compound & space group & system & method & electronic DOS in a window of about ±0.4 eV centered on the Fermi energy [states/eV per atom] \\
\hline
TiAl3-type TaPd3 & - & - & r2SCAN+D3(BJ)+SOC & 0.363 \\
purple gold (AuAl2) & - & substitutional molybdenum impurity at the gold site (MoAu), 6.25% Mo substitution & LDA & 0.378 \\
ordered PtSe1.6Te0.4 & No. 164 & neutral platinum self-interstitial (Pt(i)), 45-atom supercell & r2SCAN+D3(BJ)+SOC & 0.293 \\
ZrTa2SiC4 & No. 156 & - & r2SCAN+SOC & 0.429 \\